crystal  space group  system  functional  remark  result
LaFe4Cu3O12  Im-3  neutral lanthanum-on-copper antisite (LaCu), 40-atom cell  r2SCAN meta-GGA  doubtful  near-Fermi-level density of states (DOS, window half-width ≈ 0.4 eV) 0.228 states/eV per atom; degree of spin polarisation around EF 23.87 %; total spin magnetic moment of the cell 29.51 μ_B; largest local spin magnetic moment μ_spin 3.487 μ_B
Al5Se8  F-43m  -  HSE06 hybrid DFT  doubtful: it includes the strain energy of another functional's geometry  ΔEf -0.86 eV per atom
matlockite-type BaFI  P4/nmm  neutral I vacancy, 24-atom cell  HSE06@PBE  -  calculated largest Eg near the Fermi energy 3.610 eV; calculated HOMO-LUMO gap 0.748 eV; largest local spin magnetic moment μ_spin 0.014 μ_B
BaAgAuF12  Pmm2  -  r2SCAN+D3(BJ)  -  electron effective mass 1.21 m_0
Pt2CuIn4(11-20) surface  R-3m  6.4 Å film  r2SCAN meta-GGA  -  mean distance to the closest neighbouring atom 2.655 Å; film thickness t from the outermost nuclear positions 4.573 Å; minimum interatomic distance 2.587 Å
CdHgZn3Te5(11-20) surface  R3m  4.4 Å film  HISS  doubtful: it includes the strain energy of another functional's geometry  γ_surf 0.20 J/m2
palladium tetrafluoride  I41md  iridium atom occupying a palladium lattice site (IrPd), 1 in 8  r2SCAN+D3(BJ)-ATM  -  total spin magnetic moment of the cell 1 μ_B; largest local spin magnetic moment μ_spin 0.620 μ_B
Co3NiSiGe  Pmn21  neutral Ni-on-Co antisite (next to 5 Co, 3 Ge, 3 Ni and 2 Si), 24-atom cell  HSE12s  -  near-Fermi-level density of states (DOS, window half-width ≈ 0.4 eV) 0.219 states/eV per atom; degree of spin polarisation around EF -2.44 %; total spin magnetic moment of the cell 16.87 μ_B; largest local spin magnetic moment μ_spin 1.809 μ_B
Y6Cu4AgAu  I4/mmm  -  HSE06 hybrid DFT  -  ΔEf -0.38 eV per atom
SrAuBiSe3  P21/m  -  PET-MAD-S 1.6+D3(BJ) (machine-learned potential)  -  Voigt–Reuss–Hill shear modulus 20.22 GPa; Young's modulus E in the Hill approximation 52.55 GPa; νH 0.300; vL (polycrystal) 3.015 km s⁻¹; polycrystalline transverse sound velocity 1.613 km s⁻¹; Debye temperature from elastic wave velocities 181.0 K
IrNiSe4  C2/m  sheet, 2 layers  rVV10  -  cleaving energy 0.78 J/m2
Mn2Pt3Ni5  P4/mmm  -  GGA-PBEsol  -  C13 183.7 GPa; C33 216.2 GPa; C44 118.7 GPa; largest local spin magnetic moment μ_spin 3.251 μ_B; νH 0.340